Simulation summary

Calculations on those unreacted O-H bonds that were held in place (5 per cell) around the step O-H* + Hf(MeCp)2Me(OMe) → O-Hf(MeCp)2(OMe)* + CH4 on α-cristobalite SiO2(101) with 4.9 single silanols per nm² (1.6 nm² cell) with finite-field PBEsol (remark: not checked against measurements; another conformer than in r2SCAN+rVV10; each bond is taken as a local mode) yield a total stretching-mode intensity IIR before the reaction step (surface-normal field) of 35 km/mol. Calculations on tungsten interstitial in amorphous hydrogenated silicon, 10 at.% hydrogen (total cell charge 0, mean over cells of the lowest-energy site) with r²SCAN (remark: a learned potential made the glass) yield a total spin magnetic moment of 0.0 Bohr magnetons. With r²SCAN, we obtain for an O atom (bonded to 2 In and 1 Ga; to 3 In and 1 Ga without the defect; 2.56 Å from the defect) at an O vacancy (charge +2; the missing O was bonded to 3 In and 1 Ga; nearest metals Ga at 2.2 Å, In at 2.3 Å, In at 2.8 Å and Ga at 3.9 Å) in a-InGaZnO (In:Ga:Zn = 10:1:1) (remark: such values missed their lab check; a learned potential made the glass; includes a lasting rearrangement of the glass) a C_Q (e²qQ/h) of ¹⁷O of 5.13 MHz and an electric-field-gradient (EFG) asymmetry η of 0.69. Calculations on the ligand transfer F* + CH3COOH → CH3COO* + HF, which hands CH3COO to a top Hf atom (originally bonded to 5 F and 3 O) on fluorine-terminated m-HfO2(-111) with a F surface density of 18.3 nm⁻² (surface area of 1.31 nm² per cell) with r²SCAN+rVV10 (remark: not checked against measurements; other bonds change too; the ligand ends on another atom; the starting site has a lower form; the surface is metastable, as it has a lower form) yield a reaction energy from the separated reactants to the separated products of -0.63 eV. Calculations on a H interstitial complexed with La-site Hf in hexagonal La2O3 [P-3m1] (charge +2, C1 symmetry, atom: the defect's H, with 1 O, 1 Hf and 2 La as neighbours) with r²SCAN yield an on-site IFC along the stiffest principal axis (rest of the lattice fixed) of 35.1 eV/Å², an on-site force constant along the intermediate principal axis (all other atoms fixed) of 4.27 eV/Å², a minimum principal value of the onsite force-constant tensor Φii (all other atoms clamped) of 3.00 eV/Å² and a ΔZPE (H − D, harmonic approximation) of 89 meV. Calculations on In-site Tc in zincblende InP [F-43m] (M_tot = 1 μ_B at q = +1, M_tot = 0 μ_B at q = 0) with r²SCAN + one-dimensional multiphonon theory with HSE06 coupling (remark: other routes probably dominate; depends on where the coupling is taken; such values missed their lab check badly, and real capture can be far faster) yield a σp(T = 300 K) for direct multiphonon capture of a hole at a defect of charge 0 of 4.2e-19 cm². Calculations on gaseous Co(C2Me2)(CO)(NO) (name: (2-butyne)(carbonyl)(nitrosyl)cobalt) with binary-encounter-Bethe (BEB) theory on G0W0 levels//ωB97X-D3(BJ) (remark: not checked against measurements; spin-contaminated) yield a total electron-impact ionization cross section Q_ion(50 eV) of 18.2 Å², a total electron-impact ionization cross section Q_ion(70 eV) of 20.0 Å², a total electron-impact ionization cross section Q_ion(100 eV) of 20.3 Å², a total electron-impact ionization cross section Q_ion(200 eV) of 17.3 Å², a total electron-impact ionization cross section Q_ion(500 eV) of 10.9 Å² and a total electron-impact ionization cross section Q_ion(1000 eV) of 6.85 Å². Calculations on a neutral Te atom on Ge's site in clean Ge(001)-2x1 (A = 1.28 nm² per surface cell) with r²SCAN+rVV10 (remark: its electronic state is in doubt) yield a mean host–Te bond length for substitutional Te in the third atomic layer between the dimer rows of 2.75 Å.